Computed values

Formula	Symmetry	Case	Theory	Remark	Result	measured
aqueous cleavage of the Si-O bond of Si(OH)3-OSO2OH (a cluster model of SiO2 in sulfuric acid) by HO2⁻ (keeping its O-O bond)	-	3 further explicit waters, etchant at 1 mol/L, an alternative to the lowest path found, associative path	ωB97M-V/C-PCM//B3LYP-D4	this method missed its lab check	activation free energy at 25 °C (largest rise from the reactants or any earlier minimum) 58.1 kJ/mol	-
monoclinic HfO₂	P2₁/c	pair made of a zirconium substitutional on hafnium and an indium substitutional on hafnium, charge +1, spin 1, about C1 symmetry, nucleus: O with 1 Zr at 2.15 Å, 1 In at 2.20 Å and 1 Hf at 2.28 Å, with the most spin	HSE06	-	¹⁷O principal hyperfine coupling constant (smallest in magnitude) 36.3 MHz; ¹⁷O principal hyperfine coupling constant (middle by magnitude) 39.5 MHz; largest-magnitude principal value of the ¹⁷O hyperfine tensor -146 MHz; core-polarization contribution to the ¹⁷O isotropic hyperfine coupling constant 53.3 MHz	-
a-InZnO (In:Zn = 1:2)	-	In atom (bonded to 5 O; 3.13 Å from the defect) at an O vacancy with two H 4.3 Å away (charge 0; as two H on metals; the missing O was bonded to 4 In; the metals nearest to the vacant site are In at 2.2 Å, In at 2.7 Å, In at 2.7 Å, In at 2.9 Å and Zn at 3.0 Å)	r2SCAN	not checked against measurements; a learned potential made the glass; includes a lasting rearrangement of the glass; with the core hole its sign may differ	initial-state In 1s core-level binding energy shift relative to the In average in the defect-free film 0.38 eV; initial-state In 1s core-level shift (CLS) from the same atom's binding energy in the pristine structure -0.17 eV	-
bond scission of adsorbed Mo(CO)₃ that gives Mo(CO)₂* and CO* on the Si-terminated (110) surface of Mo₅Si₃	-	-	rev-vdW-DF2	the saddle has no imaginary mode on a rigid slab; the barrier may be too low, as DFT didn't follow the whole path	Mo-C separation at the saddle point for the dissociating bond 4.96 Å; net Bader charge of the adsorbate at the transition state -0.55 e; ZPE difference between transition state and initial state 0.00 eV	-
HfZrO₄	P1̄	lithium substitutional on hafnium, an ordered alloy	DD-RSH-CAM	a further charge may be stable	maximum stable charge state 1 e; lower limit of the stable charge states -3 e	-
Sn-N bond breaking by aqueous HF etchant on surface-oxidized Sn nitride (surface cluster model Sn(OH)₃-NHSn(OH)₃)	-	3 further explicit waters, etchant at 1 mol/L, a path on which the metal first binds the new group	LC-ωPBE-D3(BJ)/SMD//B3LYP-D4	this method missed its lab check; the change with temperature is unreliable; the metal has fewer neighbors than in many solids, so may react far more easily than its film; the metal may hold too few waters; ωB97M-V's barriers on metals are below measured ones; forms with a further bridge, which can be much lower, were left out	log10 of the pseudo-first-order Eyring rate constant per bond in s⁻¹ at 80 °C and 1 mol/L etchant 2.1	-
a-InGaO (In:Ga = 1:2)	-	O atom (neighbours Ga at 1.83 Å (which has 4 O), Ga at 1.89 Å (4 O), Ga at 1.99 Å (5 O); 2.67 Å from the defect) at interstitial H (charge -1; as H on metal; nearest metals In at 1.8 Å, Ga at 1.9 Å, Ga at 2.6 Å, In at 2.7 Å and Ga at 3.2 Å)	r2SCAN	such values missed their lab check; a learned potential made the glass; usually not the lowest form at this charge	¹⁷O NMR quadrupolar coupling parameter C_Q 6.25 MHz; EFG asymmetry parameter η 0.36	-
diffusion of the O interstitial or interstitialcy along the (11-22) twin boundary in WC-type TaN	-	-	PBEsol	not checked against measurements	segregation energy referenced to the identical defect in bulk TaN (negative values favor segregation) -3.89 eV	-
Hf₀.₅Zr₀.₅O₂ in the monoclinic P21/c structure, Sr content 3.12% of cation sites, oxygen-vacancy content 1.56% compensating and 3.12% uncompensated, per oxygen site	-	stress-free, one quasi-random Zr16Hf15SrO61 cell	r²SCAN+rVV10	not checked against measurements	mean strain-clamped static permittivity, electronic plus ionic 19.0; direction-averaged optical permittivity 5.24; lowest eigenvalue of the clamped static dielectric tensor 15.6; intermediate principal value of the clamped static dielectric tensor 19.9; ε_max^S (static, largest principal value) 21.5	-
titanium at the Σ5 (310)[001] symmetric tilt grain boundary in fcc aluminum	-	one solute atom per 1.01 nm²	r2SCAN	this method missed its lab check; may depend on the cell's size	energy change on moving the solute from a substitutional site in bulk Al to the most stable segregation site -0.12 eV	-
process 2 CdI₂(cr) → Cd₂I₄(g)	-	layered structure, space group P3m1, 10 formula units per primitive cell	r²SCAN-D4//rev-vdW-DF2	the same calculation in rev-vdW-DF2 missed its lab check on differences between like compounds	vibrationless sublimation energy Δ_subE at 0 K 196.6 kJ/mol; latent heat of sublimation at 298 K, estimated by subtracting 2RT from the static energy 191.6 kJ/mol	-
adsorbed Al(CH₃)₂ClI splitting into adsorbed Al(CH₃)ClI and CH₃ on θ-CuAl₂(101) (Al/Cu-terminated)	-	-	r²SCAN+rVV10//rev-vdW-DF2	the same calculation in rev-vdW-DF2 missed its lab check; an earlier saddle may be higher	reaction barrier measured from the adsorbed reactant 0.82 eV	-
rutile GeO₂	-	pair made of a vacant germanium site and a tungsten substitutional on germanium, in the lowest form on its migration path	PBEsol	not checked against measurements	lowest principal value of the force dipole tensor at defect charge q = -2, Fermi level at the top of the valence band (positive when it dilates the crystal) 5.4 eV; middle eigenvalue of the elastic dipole tensor, charge state -2, EF at the valence band maximum (positive for lattice expansion) 16.8 eV; maximum principal elastic dipole, charge -2, EF − E_VBM = 0 (positive for expansion) 16.8 eV	-
HF-induced splitting of Al(OH)F(H₂O)-OAl(OH)₂(H₂O) (Al₂O₃ model cluster) at its Al–O bond with H₃O⁺ as co-reactant under aqueous conditions	-	3 further explicit waters, etchant at 1 mol/L, its parts already together, a path on which the metal first binds the new group	ωB97M-V/C-PCM//B3LYP-D4	this method missed its lab check; the change with temperature is unreliable; the metal has fewer neighbors than in many solids, so may react far more easily than its film; the metal may hold too few waters; ωB97M-V's barriers on metals are below measured ones; forms with a further bridge, which can be much lower, were left out	log10 of the pseudo-first-order Eyring rate constant per bond in s⁻¹ at 80 °C and 1 mol/L preassociated etchant 7.3	-
Pt	Fm3̄m	(553) surface, unreconstructed, vicinal to (111)	LDA on rescaled PBEsol geometries	not checked against measurements	E_vac − EF 5.8 eV	Pt (Fm-3m): work function = 5.7 eV (approximate mid-value of reported values)
conversion of adsorbed CH₃CH(CH₃)OH to adsorbed CH₃CH(CH₂)OH plus adsorbed hydrogen on Rh(111) covered beforehand by 1.3 hfac per nm²	-	1.57 nm² cell, hfac: hexafluoroacetylacetonate	optB88-vdW//rev-vdW-DF2	the same calculation in rev-vdW-DF2 missed its lab check on clean surfaces' barriers; the clean surface's cell may differ in width	TS energy shift, covered minus clean surface, gas-referenced -0.68 eV	-